First-principles data

gaseous RhCl(CO)2, 10 Pa in 100 Pa N2 / unimolecular rate theory on r²SCAN-D4//PBE0-D3(BJ) (remark: the same calculation in ωB97M-V missed its lab check on main-group rates; faster routes may be missing) / upper-limit log10 k_tot (k_tot in s⁻¹), single-step unimolecular dissociation, all channels, 100 °C: -14.2 / upper-limit log10 k_tot (k_tot in s⁻¹), single-step unimolecular dissociation, all channels, 200 °C: -7.2 / upper-limit log10 k_tot (k_tot in s⁻¹), single-step unimolecular dissociation, all channels, 300 °C: -2.7 / upper-limit log10 k_tot (k_tot in s⁻¹), single-step unimolecular dissociation, all channels, 400 °C: 0.5 / temperature where the upper bound to the summed rate of one-step unimolecular decomposition pathways equals 0.01 s⁻¹: 320 °C
gaseous WF3, 10 Pa in 100 Pa N2 / unimolecular rate theory on ωB97M-V//PBE0-D3(BJ) (remark: this method missed its lab check on main-group rates; spin-orbit coupling is treated only roughly; a ground state's spin is unsure) / upper-limit log10 k_tot (k_tot in s⁻¹), single-step unimolecular dissociation, all channels, 100 °C: -57.3 / upper-limit log10 k_tot (k_tot in s⁻¹), single-step unimolecular dissociation, all channels, 200 °C: -42.4 / upper-limit log10 k_tot (k_tot in s⁻¹), single-step unimolecular dissociation, all channels, 300 °C: -32.8 / upper-limit log10 k_tot (k_tot in s⁻¹), single-step unimolecular dissociation, all channels, 400 °C: -26.1
gaseous WO2Br, 10 Pa in 100 Pa N2 / unimolecular rate theory on ωB97M-V//PBE0-D3(BJ) (remark: this method missed its lab check on main-group rates; spin-contaminated) / upper-limit log10 k_tot (k_tot in s⁻¹), single-step unimolecular dissociation, all channels, 100 °C: -41.7 / upper-limit log10 k_tot (k_tot in s⁻¹), single-step unimolecular dissociation, all channels, 200 °C: -30.2 / upper-limit log10 k_tot (k_tot in s⁻¹), single-step unimolecular dissociation, all channels, 300 °C: -22.9 / upper-limit log10 k_tot (k_tot in s⁻¹), single-step unimolecular dissociation, all channels, 400 °C: -17.7
gaseous Rh(C2H4)2(acac), 10 Pa in 100 Pa of N2, acac: acetylacetonate / unimolecular rate theory on PBE0-D3(BJ) (remark: the same calculation in ωB97M-V missed its lab check on main-group rates) / upper-limit log10 k_tot (k_tot in s⁻¹), single-step unimolecular dissociation, all channels, 100 °C: -5.2 / upper-limit log10 k_tot (k_tot in s⁻¹), single-step unimolecular dissociation, all channels, 200 °C: 0.0 / upper-limit log10 k_tot (k_tot in s⁻¹), single-step unimolecular dissociation, all channels, 300 °C: 3.3 / upper-limit log10 k_tot (k_tot in s⁻¹), single-step unimolecular dissociation, all channels, 400 °C: 5.5 / temperature where the upper bound to the summed rate of one-step unimolecular decomposition pathways equals 0.01 s⁻¹: 155 °C